Calculated properties

Calculations on a H interstitial neighboring the O vacancy in θ-Al2O3 (space group C2/m) (charge 0, spin 1/2, on the O site with 3 Al at a mean 1.79 Å, about Cs symmetry, nucleus: O with 3 Al at 1.76 to 1.86 Å, 1.76 Å from the atom with the most spin, mean of 2 alike) with HSE06 (remark: this charge is never the stable one) yield a ¹⁷O A-tensor eigenvalue of smallest magnitude of -42.1 MHz, an intermediate-magnitude principal value of the ¹⁷O hyperfine tensor of -42.5 MHz, a principal component of A(¹⁷O) with the largest absolute value of -58.3 MHz and an A_iso^core(¹⁷O) of 3.29 MHz.